Calculated properties

Crystal	Space group	System	Functional	Remark	Result	measured
Al8PAs5Sb2	Pm	neutral aluminum monovacancy (site 7 of 8), 64-atom supercell	GGA-PBEsol	doubtful: the moment doesn't fit the electron count, so bands are partly filled on this k-mesh	net spin moment of the cell 0.503 μB; largest spin moment on one atom 0.090 μB	-
zinc-blende aluminum arsenide	F-43m	(110) surface plane, slab thickness = 12.1 Å	PBEsol+SOC	-	ionization potential 5.3 eV	AlAs (F-43m): ionisation energy 6 eV
Cd3Zn5Te8	R3m	neutral cadmium on the zinc site (site 5 of 5), 48-atom supercell	HSE	-	computed widest gap near the Fermi level 1.659 eV; computed gap between filled and empty levels 1.659 eV	-
Sc3GeS2	P-3m1	(11-20) surface plane, slab thickness = 5.6 Å	r²SCAN	-	surface energy 1.4 J/m²	-
Rb2K2OBr2	I4/mmm	(001) surface plane, slab thickness = 8.6 Å	r2SCAN+D4	-	ionization potential 2.5 eV	-
W2IrCo	P4/mmm	neutral Ir-on-W antisite, 32-atom cell, from the pure elements	r²SCAN	-	defect formation energy -0.1 eV	-
V2Mo2Al3	R-3m	neutral molybdenum monovacancy, 28-atom supercell	HSE	-	density of states within about 0.4 eV of the Fermi level 0.412 states/eV per atom	-
Ga3Al5P5As3	Cm	substitutional silicon on the aluminum site (site 2 of 5), x_Si = 20%	HSE	doubtful	computed widest gap near the Fermi level 1.237 eV	-
PdPtNiTe6	P312	-	HSEsol	-	computed band gap 0.0 eV	-
zircon dysprosium vanadate	-	-	TASK	-	net moment 0.8 μB per atom	-
YSc2Hf3Ir6	Immm	-	SG4	-	energy of formation -0.9 eV per atom	-
PbO (lead monoxide)	P63mc	-	HSE	doubtful: it includes the strain energy of another functional's geometry	energy of formation -1.0 eV per atom	PbO (phase not stated): formation enthalpy -217.32 kJ/mol (298.15 K)